[SOGGA] Hf4Pd (I4/mmm), Mo substituting for Hf (13-fold site), 1 in 20: energy of substitution = 1.13 eV
[PET-MAD-S 1.6 (machine-learned potential)] tetragonal copper zinc tin sulphide (I4̄), point defect Cd_Sn, 1 out of 4: energy of substitution = 0.25 eV
[HSE06] tetragonal yttrium dicarbide (I4/mmm), point defect Mo_Y, 1 out of 16: energy of substitution = 3.92 eV
[PBEsol] cubic Mg₆Si₂N (Fm3̄m), point defect Sn_Mg, 1 out of 48 (remark: doubtful): energy of substitution = 0.79 eV
[PET-OMAD-S (machine-learned potential)] hexagonal Rh₆MgSi₄ (P6̄m2), point defect As_Si (9-fold site), 1 out of 12: energy of substitution = 1.23 eV
[r²SCAN+rVV10+SOC] Cr3Si-type Nb₃Si, point defect Cu_Nb, 1 out of 24: energy of substitution = 0.64 eV
[r2SCAN] trigonal Sn₃Sr₉O₂ (P3̄m1), point defect Ge_Sn (site 2 of 2), 1 out of 6: energy of substitution = 0.72 eV
[MACE-MPA-0 (machine-learned potential)] tetragonal Pt₃RhZr₂Si₄ (P4̄m2), point defect Sc_Zr, 1 out of 8: energy of substitution = -0.32 eV